## dimer-reconstructed Si(100)-(2×1) surface with each dimer atom capped by one F, etch step (*Ge)SiF3 + *Ge-F → *Ge + *Ge + SiF4(g) (SiF4 leaving, with a neighbour's F; once the site has reacted with 2 F2; Ge in place of two of the site's Si neighbours), 1.18 nm² surface cell
transition-state theory on rev-vdW-DF2//r²SCAN+rVV10 results
remark: r2SCAN+rVV10 missed its lab check on barriers
log10 k for crossing the barrier at 25 °C (k in s⁻¹): 4.0
log10 k for crossing the barrier at 250 °C (k in s⁻¹): 7.8
log10 k for crossing the barrier at 600 °C (k in s⁻¹): 9.9

## hydroxylated α-cristobalite SiO2(101) with 4.9 single silanols per nm², etch step (*O)3Si(OH) + HF(g) + H2O(g) → (*O)2SiF(OH) + *OH + H2O(g) (HF breaking the Si-O back bond, with H2O as the proton's relay), 1.63 nm² surface cell
transition-state theory on RPBE//r²SCAN+rVV10 results
remark: r2SCAN+rVV10 missed its lab check on barriers; the products lie above the transition state
log10 of the rate constant (s⁻¹) from the adsorbed state at 25 °C: -12.0
log10 of the rate constant (s⁻¹) from the adsorbed state at 250 °C: -2.0
log10 of the rate constant (s⁻¹) from the adsorbed state at 600 °C: 3.3

## otherwise hydrogen-terminated Si(001) 2x1 surface, reaction SiHCl3(g) → SiCl3* + H* (dissociative adsorption; SiCl3 goes to the Si atom and H to the Ge atom) at the two atoms of one dimer (bare Si and bare Ge), 2.36 nm² surface cell
transition-state theory on HSE06-D3(BJ)//r²SCAN+rVV10 results
remark: r2SCAN+rVV10 missed its lab check on barriers
log10 of the rate constant in s⁻¹ from the adsorbed state at 800 °C: 9.3
log10 of the rate constant in s⁻¹ from the adsorbed state at 1000 °C: 9.7